Within r²SCAN+rVV10, a freestanding Hf₀.₅Zr₀.₅O₂ membrane with (001) faces and 6 cation layers, derived from the polar oIII polymorph (Pca2_1) (polar axis c, Hf and Zr in alternate planes, with 2 × (F⁻ added on the positive face and O replaced by F on the negative face) per 26 Å² cell, faces named by its polarization as cut) (remark: not checked against measurements; the film left that phase as it relaxed, and what it became depends on the search) is found to have an effective coordination number CN_eff for cation plane 1, starting from the surface with positive polarization charge of 5.9, an effective coordination number CN_eff for cation plane 2, starting from the surface with positive polarization charge of 6.7, an effective coordination number CN_eff for cation plane 3, starting from the surface with positive polarization charge of 6.7, an effective coordination number CN_eff for cation plane 4, starting from the surface with positive polarization charge of 6.7, an effective coordination number CN_eff for cation plane 5, starting from the surface with positive polarization charge of 6.7 and an effective coordination number CN_eff for cation plane 6, starting from the surface with positive polarization charge of 5.9.
a freestanding HfO₂ membrane with (010) faces and 7 cation layers, derived from the monoclinic P21/c polymorph (uncovered surfaces) was studied in r²SCAN+rVV10 (remark: not checked against measurements), where its layer-resolved ECoN averaged over both slab faces, cation layer 1 from the surface equals 5.3, its layer-resolved ECoN averaged over both slab faces, cation layer 2 from the surface equals 6.5, its layer-resolved ECoN averaged over both slab faces, cation layer 3 from the surface equals 6.6 and its layer-resolved ECoN averaged over both slab faces, cation layer 4 from the surface equals 6.8.
Within r²SCAN+rVV10, a freestanding ZrO₂ membrane with (010) faces and 6 cation layers, derived from the polar oIII polymorph (Pca2_1) (polar axis: c, surface substitution: one O by 2 Cl, substitutions per face: 1, cell area: 27 Å²) (remark: not checked against measurements) is found to have a layer-resolved ECoN averaged over both slab faces, cation layer 1 from the surface of 6.25, a layer-resolved ECoN averaged over both slab faces, cation layer 2 from the surface of 6.8 and a layer-resolved ECoN averaged over both slab faces, cation layer 3 from the surface of 6.8.
Within r²SCAN+rVV10, a free-standing (101) film of 6 cation layers cut from rutile (P42/mnm) SnO2 (with 1 HF taken up on each face per 27 Å² cell) (remark: not checked against measurements) is found to have a layer-resolved ECoN averaged over both slab faces, cation layer 1 from the surface of 5.3, a layer-resolved ECoN averaged over both slab faces, cation layer 2 from the surface of 6.0 and a layer-resolved ECoN averaged over both slab faces, cation layer 3 from the surface of 6.0.